{"formula": "Fe4Rh5Au", "sg": "P4/mmm", "xc": "r2SCAN + spin-orbit coupling", "magneto-crystalline anisotropy energy density K_MCA [MJ/m³]": 0.58, "MAE [meV per magnetic atom]": 0.13, "anisotropy field [T]": 0.94, "magnetic hardness parameter": 0.55, "upper limit of the energy product [kJ/m³]": 475}
{"formula": "CaCrSiO5", "sg": "C2/c", "xc": "r2SCAN+U shifted to the HSE06 gap", "coefficient of direct absorption for 589 nm light [per μm]": 66}
{"formula": "Ti₈FeRh₃", "sg": "P4/mmm", "xc": "r²SCAN", "universal anisotropy index A^U": 0.08}
{"formula": "V₃Rh₂Pt", "sg": "Imma", "xc": "r2SCAN + spin-orbit coupling", "magneto-crystalline anisotropy energy density K_MCA [MJ/m³]": 0.78, "MAE [meV per magnetic atom]": 0.13}
{"formula": "AcCrOsO₆", "sg": "P312", "case": "recoil-free γ-ray resonance absorption by osmium-189", "xc": "r²SCAN", "Os Mössbauer quadrupole coupling constant e²qQ [mm/s]": -11.38, "Vzz at the Os nucleus [×10²¹ V/m²]": -16.0, "EFG asymmetry parameter η at the Os site": 0.28}
{"formula": "tavorite LiFe(SO₄)F", "sg": "P-1", "case": "at 300 K", "xc": "r2SCAN+U", "median heat-carrier MFP [nm]": 11, "median τph (heat carriers) [ps]": 3.6}
{"formula": "HgOsCl₆", "sg": "C2/c", "xc": "r2SCAN+rVV10", "Vzz at the Hg nucleus [×10²¹ V/m²]": -27.1, "EFG asymmetry parameter η at the Hg site": 0.92, "abs(CQ) for Hg [MHz]": 254, "maximum mercury nuclear quadrupole resonance (NQR) frequency [MHz]": 144, "Vzz at the Os nucleus [×10²¹ V/m²]": 17.2, "EFG asymmetry parameter η at the Os site": 0.33}
{"formula": "Ag3SbSe2S2", "sg": "C2", "xc": "r2SCAN+rVV10", "root-mean-square displacement of selenium atoms along a at 298 K [angstrom]": 0.147, "b-axis RMS displacement of Se at 298 K [angstrom]": 0.145, "rms displacement of Se along c at 298 K [angstrom]": 0.136, "root-mean-square displacement of sulfur atoms along a at 298 K [angstrom]": 0.136, "b-axis RMS displacement of S at 298 K [angstrom]": 0.134, "rms displacement of S along c at 298 K [angstrom]": 0.129}
{"formula": "ordered In₀.₂₅Ga₀.₇₅N", "sg": "P3m1", "case": "Mg substituting for In, in equilibrium with the phases into which the crystal would decompose", "xc": "r2SCAN with HSE06 band edges", "remark": "further charges may be stable", "E_form (EF at midgap) [eV]": 0.50}
{"formula": "C₉H₉N", "sg": "P2₁/c", "xc": "r2SCAN+rVV10", "⟨q_Bader⟩(C) [e]": 0.09, "⟨q_Bader⟩(H) [e]": 0.05}
{"formula": "Bi₂Sb₂S₃", "sg": "R-3m", "xc": "HSE06 + spin-orbit coupling", "Seebeck tensor component Scc at 300 K without doping [μV K⁻¹]": 0}
{"formula": "Ca₂Al₂Sn₂O₉", "sg": "Pbcn", "case": "antisite Al on the Sn sublattice, in the growth that favours it most", "xc": "r2SCAN with HSE06 band edges", "defect formation energy at the valence band maximum (q = 0) [eV]": 2.13}